Calculations on Mg ad-cluster of 2 atoms on Co(0001) (lowest-energy flat-lying configuration) with RPBE yield a shortest Mg-Mg distance in the cluster of 3.21 Å, a distance to the nearest surface Co atom of 2.61 Å, a q_B(cluster) of 1.95 e, a net spin magnetization of the cluster by Hirshfeld partitioning of 0.2 Bohr magnetons and an adhesion energy relative to the free cluster frozen in its supported geometry (positive = bound) of 3.10 eV.